DFT results

With r2SCAN, we obtain for an In atom (with a share of the trapped electrons; neighbours O at 2.09, 2.15 and 2.17 Å; nearest metal Zn at 2.60 Å; 4.52 Å from the defect) at interstitial H (charge -1; as a hydroxyl; nearest metals Zn at 2.4 Å, In at 2.6 Å, Ga at 2.6 Å, In at 2.7 Å and In at 2.9 Å) in In-Ga-Zn oxide (amorphous, 3:1:1 metal atomic ratio) (remark: not checked against measurements; a learned potential made the glass; metals trap two of the electrons, and in HSE06 such forms are almost never as stable as charge +1; includes a lasting rearrangement of the glass; without the cell's charged background, about 0.2 eV higher per unit of positive charge; with the core hole its sign may differ) an initial-state In 1s core-level binding energy shift relative to the In average in the defect-free film of 0.15 eV and an initial-state In 1s core-level shift (CLS) from the same atom's binding energy in the pristine structure of 0.12 eV.
Calculations on an In atom (bonded to 5 O; 2.96 Å from the defect) at interstitial H (charge +1; as a hydroxyl; nearest metals In at 2.5 Å, In at 2.6 Å, In at 2.6 Å, In at 3.0 Å and In at 3.4 Å) in amorphous In2O3 with r2SCAN (remark: not checked against measurements; a learned potential made the glass; without the cell's charged background, about 0.2 eV higher per unit of positive charge; with the core hole its sign may differ) yield an initial-state In 1s core-level binding energy shift relative to the In average in the defect-free film of 0.44 eV and an initial-state In 1s core-level shift (CLS) from the same atom's binding energy in the pristine structure of 0.18 eV.
With r2SCAN, we obtain for an In atom (bonded to 6 O; 3.91 Å from the defect) at interstitial H (charge -1; as a hydroxyl; nearest metals Zn at 2.2 Å, In at 2.4 Å, In at 2.6 Å, In at 2.8 Å and Ga at 3.3 Å) in In-Ga-Zn oxide (amorphous, 2:3:1 metal atomic ratio) (remark: not checked against measurements; a learned potential made the glass; metals trap two of the electrons, and in HSE06 such forms are almost never as stable as charge +1; without the cell's charged background, about 0.2 eV higher per unit of positive charge; with the core hole its sign may differ) an initial-state In 1s core-level binding energy shift relative to the In average in the defect-free film of -0.09 eV and an initial-state In 1s core-level shift (CLS) from the same atom's binding energy in the pristine structure of -0.26 eV.
Calculations on an In atom (bonded to 6 O; 3.99 Å from the defect) at interstitial H (charge -1; as H on metal; nearest metals In at 1.9 Å, In at 2.2 Å, Ga at 2.9 Å, Zn at 2.9 Å and In at 3.1 Å) in amorphous In-Ga-Zn oxide (In:Ga:Zn = 10:1:1) with r2SCAN (remark: not checked against measurements; a learned potential made the glass; usually not the lowest form at this charge; without the cell's charged background, about 0.2 eV higher per unit of positive charge; with the core hole its sign may differ) yield an initial-state In 1s core-level binding energy shift relative to the In average in the defect-free film of 0.26 eV and an initial-state In 1s core-level shift (CLS) from the same atom's binding energy in the pristine structure of 0.07 eV.